orthorhombic ScFe6In6 (Immm) was studied in r2SCAN meta-GGA, where its EFG tensor eigenvalue V_zz for Sc equals -0.63 ×10²¹ V/m², its scandium electric field gradient (EFG) asymmetry parameter equals 0.73, its magnitude of e²qQ/h at the Sc site equals 3.36 MHz and its frequency of the uppermost Sc NQR line equals 0.678 MHz.
Within r2SCAN meta-GGA, monoclinic Cu2TiS3 (C2/m) is found to have an EFG tensor eigenvalue V_zz for Ti of -3.48 ×10²¹ V/m², a titanium electric field gradient (EFG) asymmetry parameter of 0.28, a magnitude of e²qQ/h at the Ti site of 20.8 MHz and a frequency of the uppermost Ti NQR line of 4.42 MHz.
Within r2SCAN meta-GGA, hexagonal CaAgAs (P6_3mc) is found to have an EFG tensor eigenvalue V_zz for As of -5.64 ×10²¹ V/m², an arsenic electric field gradient (EFG) asymmetry parameter of 0.00, a magnitude of e²qQ/h at the As site of 42.4 MHz and a frequency of the uppermost As NQR line of 21.2 MHz.
Within r2SCAN meta-GGA, CdGa2TeO6 (C2/c) is found to have an EFG tensor eigenvalue V_zz for Cd of 7.78 ×10²¹ V/m², a cadmium electric field gradient (EFG) asymmetry parameter of 0.38, an EFG tensor eigenvalue V_zz for Ga of 5.77 ×10²¹ V/m², a gallium electric field gradient (EFG) asymmetry parameter of 0.87, a magnitude of e²qQ/h at the Ga site of 23.9 MHz and a frequency of the uppermost Ga NQR line of 13.3 MHz.